Within B3LYP-D4/C-PCM, the earliest intermediate in the H2O2 oxidation, in water, of the Ge-Sn linkage of the GeSn cluster model GeF3-SnH3 (3 further explicit waters, etchant at 1 mol/L, multistep oxidation; at this point: adduct) is found to have a Ge–Sn distance to the leaving group of 2.650 Å, a new Ge–O bond length of 2.212 Å and an angle subtended at the central atom by the added group and the leaving group of 90 degrees.